First-principles data

r2SCAN gives the (11-20) surface of TaW2MoN4 in P-6m2 (7.1 Å film) a DOS near E_F (about ±0.2 eV) of 0.509 states/eV per atom.
PBEsol gives Hf2NbC3 in P-3m1, trigonal an E_form of -0.9 eV/atom.